| Compound | Symmetry | Functional | Result |
|---|---|---|---|
| Cu5MgO8 | P-1 | DFT-r2SCAN | G 51 GPa; Young's modulus 133 GPa |
| Nb<sub>2</sub>Mn<sub>3</sub>Si(20-23) | P6<sub>3</sub>/mmc | DFT-r2SCAN | surface energy per unit area 2.55 J/m^2 |
| KNaBa<sub>2</sub>CrRu<sub>2</sub>TaO<sub>12</sub> | Cmme | DFT-HSE06 | theoretical E<sub>gap</sub> 0.44 eV |
| Ba<sub>2</sub>ZnMoO<sub>6</sub> | Pmc2<sub>1</sub> | DFT-r2SCAN | high-frequency dielectric constant ε<sub>∞</sub> (r2SCAN) 4.01 |